Calculated properties

When FeZn15Sn16Sb16As16 in P1 (element: Fe) is calculated with r²SCAN+rVV10, contact part, the Fermi-contact part of the iron hyperfine field (HFF) is 4.4 T.